Computed values

crystal, symmetry, functional, total magnetic moment per atom [μB/atom]
CsLaSe2, R-3m, r2SCAN+rVV10, 0.00
BaAcGaSi3, P3m1, DFT (r2SCAN), 0.00
SrZn2P2, P-3m1, DFT (r2SCAN), 0.00
SrOsH8, #68, r2SCAN+rVV10, 0.00
Sn2SeS, #26, vdW-DF3-opt2, 0.00
Rb2Y2W3O13, #15, DFT (r2SCAN), 0.00
barium titanium sulfide, #36, DFT (r2SCAN), 0.00
KCdSb, #198, DFT (r2SCAN), 0.00
RbCa4P3, #166, r2SCAN+rVV10, 0.00
NaRhSn2, Cmcm, DFT (r2SCAN), 0.00
Li2Cu2TiS4, #121, hybrid DFT (HSE06), 0.00
FrMgF3, #221, DFT (r2SCAN), 0.00
RaMo3Te3, #176, r2SCAN+rVV10, 0.00
fluorite-type cobalt disilicide, #225, DFT (r2SCAN), 0.00
Sr2(O2)(OH)2, #12, r2SCAN+rVV10, 0.00
Ge3Si2H2I2, #164, r2SCAN+D4, 0.00
Cd3In2Te6, #8, r2SCAN+rVV10, 0.00
Cs3LiAg2Te3, #156, DFT (r2SCAN), 0.00
Ba2YBiO6, #148, DFT (PBEsol), 0.00
CsTlI3, #148, r2SCAN+rVV10, 0.00
LiTi2B2H2, #166, DFT (PBEsol), 0.00
BiSbTeSe2, #160, r2SCAN+rVV10, 0.00
KNa3Ra2, #194, DFT (r2SCAN), 0.00
Li3Y2IrI4, #166, r2SCAN+rVV10, 0.00
Cs2RbYF6, #225, hybrid DFT (HSE06), 0.00
Rb3SiF7, P4/mbm, DFT (r2SCAN), 0.00
KNaBr2, R-3m, r2SCAN+rVV10, 0.00
Li3BiBr6, #146, DFT (r2SCAN), 0.00
BaPbF6, Cmme, r2SCAN+rVV10, 0.00
TiNb2MoHg, I4mm, r2SCAN+rVV10, 0.00
aluminum orthovanadate, #152, DFT (PBEsol), 0.00
Ca6Hg2Zn6F25, #2, DFT (r2SCAN), 0.00